Calculations on an N vacancy near the interface of Si3N4 on the polar faces of Al0.25Ga0.75N (depth 3.7 Å in a-Si3N4 from interface 2 with the N face (000-1) of Al0.25Ga0.75N, site with 3 Si neighbours) with TASK (remark: one site in one model; a metastable level in HSE06; includes a wider rearrangement of the stack; the carrier is trapped on other atoms nearby; not converged with the cell's size; the same calculation in HSE06 missed its lab check) yield an E_t − E_v (+1/0), Al0.25Ga0.75N of 1.57 eV.

Calculations on missing O atom near the interface of an Al2O3 film on Al0.25Ga0.75N(0001) (depth 4.7 Å in a-Al2O3 from interface 2 with the N face (000-1) of Al0.25Ga0.75N, site with 3 Al neighbours) with hybrid DFT (HSE06) (remark: one site in one model; a lower structure may be missing; this method missed its lab check) yield an E_t − E_v (+2/+1), Al0.25Ga0.75N of 2.79 eV, an E_C − E_t (+2/+1, Al0.25Ga0.75N) of 0.92 eV, a thermodynamic charge-state transition energy (+2/+1) measured from the valence band top of amorphous Al2O3 of 3.44 eV and an E_c − E(+2/+1), amorphous Al2O3 of 1.99 eV.

With hybrid DFT (HSE06), we obtain for a N3≡Ga• dangling bond near the SiO2/Al0.25Ga0.75N polar-face interfaces (Al0.25Ga0.75N side of interface 1 with SiO2 (Al0.25Ga0.75N(0001), metal polarity), distance 0.6 Å) (remark: one site in one model; one charge is only metastable; this method failed its lab check on Si and SiC) an E_t − E_v (0/-1), Al0.25Ga0.75N of 3.74 eV.